First-principles data

Compound & Space group & Theory & Calculated smallest valence-to-conduction band gap at the same k-point [eV] \\
\hline
lead cadmium sulfide (Pb₃Cd₂S₅) & R3m & HSE06 & 1.719 \\